{"formula": "C5H4CdN10", "sg": "P-1", "xc": "r²SCAN+rVV10", "distance to the next valence band [eV]": 0.03}
{"formula": "Na3Sr2TaS6", "sg": "C2/m", "xc": "r2SCAN", "distance to the next valence band [eV]": 0.00}
{"formula": "CsK4AgP2", "sg": "P63/mmc", "xc": "r²SCAN+rVV10", "distance to the next valence band [eV]": 0.00}
{"formula": "RbAuGa2Br8", "sg": "P-3", "xc": "r²SCAN+rVV10", "distance to the next valence band [eV]": 0.00}
{"formula": "Fr4HgSb2", "sg": "R-3m", "xc": "r²SCAN+rVV10", "distance to the next valence band [eV]": 0.31}
{"formula": "IrP2", "sg": "P21/c", "xc": "r2SCAN", "distance to the next valence band [eV]": 0.00}
{"formula": "Hg3BeTe4", "sg": "P-43m", "xc": "r²SCAN+rVV10", "distance to the next valence band [eV]": 0.00}
{"formula": "RbLiSrCl4", "sg": "P21/m", "xc": "r²SCAN+rVV10", "distance to the next valence band [eV]": 0.01}